{"compound": "Zn₂In₂Ga", "space_group": "P4/mbm", "method": "r2SCAN", "magnitude of the In quadrupole coupling constant [MHz]": 114, "highest nuclear quadrupole resonance frequency of indium [MHz]": 18.3, "electric field gradient V_zz at Ga [×10²¹ V/m²]": 7.06, "electric field gradient asymmetry η at the gallium nucleus": 0.00, "magnitude of the Ga quadrupole coupling constant [MHz]": 29.2, "highest nuclear quadrupole resonance frequency of gallium [MHz]": 14.6}
{"compound": "Sr₄AsNTe", "space_group": "Cmcm", "method": "r2SCAN+rVV10", "ΔH_f [eV/atom]": -1.38}